Formula & Space group & System & Method & Remark & Energy of substitution [eV] \\
\hline
trigonal K2BaTa3O9 & P-3m1 & point defect Zr(Ta) (site 2 of 2), on 1 of 6 sublattice sites & LAK & doubtful: it includes the strain energy of another functional's geometry & -2.13 \\
orthorhombic ordered Mg0.75Cd0.25O & Pmn2_1 & point defect Sb(Mg) (site 1 of 2), on 1 of 12 sublattice sites & PET-OMat-S+D3(BJ) (machine-learned potential) & - & 4.76 \\
tetragonal Hf2MnPd9 & P4/mmm & point defect Sc(Hf), on 1 of 4 sublattice sites & HSE06 & doubtful: it includes the strain energy of another functional's geometry & 0.19 \\
tetragonal Ti2NiB2 & P4/mbm & point defect Mn(Ni), on 1 of 8 sublattice sites & r2SCAN+rVV10 & - & 0.19 \\